Computed values

[LDA] Au5Cr in Cmmm, No. 65, molybdenum substituting for chromium, 1-in-4 replacement: DOS within ~0.4 eV of EF = 0.608 states/eV per atom, DOS spin polarization near EF = 0.47 %, total spin magnetic moment of the cell = 2.949 μ_B, maximum local spin moment = 3.611 μ_B
[v2-sregTM] Al2Ga2N3P in R3m, No. 160, neutral antisite phosphorus on the gallium sublattice (next to 1 N), 32-atom simulation cell: DOS within ~0.4 eV of EF = 0.039 states/eV per atom
[r2SCAN] InFeMn2N in P4/mmm, No. 123, neutral manganese vacancy, 30-atom simulation cell: DOS within ~0.4 eV of EF = 0.519 states/eV per atom, DOS spin polarization near EF = -35.59 %, total spin magnetic moment of the cell = 50.93 μ_B, maximum local spin moment = 3.327 μ_B
[PBEsol] Al3CuRu2 in P4/mmm, No. 123, neutral antisite aluminum on the copper sublattice, 24-atom simulation cell: DOS within ~0.4 eV of EF = 0.365 states/eV per atom
[rev-vdW-DF2] Hf3Nb4C2N5 in Cm: DOS within ~0.4 eV of EF = 0.332 states/eV per atom
[HISS] Ru2GeSn in P4/mmm, No. 123: DOS within ~0.4 eV of EF = 0.148 states/eV per atom
[r²SCAN+SOC] Mo5Nb4 in P-3m1, No. 164: DOS within ~0.4 eV of EF = 0.547 states/eV per atom
[PBEsol] UAsTe in P4/nmm, No. 129, neutral uranium vacancy, 24-atom simulation cell: DOS within ~0.4 eV of EF = 1.929 states/eV per atom, DOS spin polarization near EF = 79.85 %, total spin magnetic moment of the cell = 13.62 μ_B, maximum local spin moment = 1.886 μ_B